Simulation summary

Crystal  System  Functional  Mass-weighted displacement ΔQ between the charge states (+2/+1) [amu^½ Å]  Largest displacement of an atom between the charge states (+2/+1) [Å]
4H-SiC  P incorporated on the C sublattice next to the C vacancy, C h site and C k site, spin polarization 1 μB at q=+2, 0 μB at q=+1, metastable atomic arrangement at q=+2  DD-r2SCAN  1.70  0.18